{"formula": "TiTaNbMn3", "sg": "I4/mmm, tetragonal", "xc": "GAM", "near-Fermi-level density of states (DOS, window half-width ≈ 0.4 eV) [states/eV per atom]": 0.655, "spin polarization near EF [%]": -34.63, "largest single-site spin moment (m_max) [μB]": 0.614}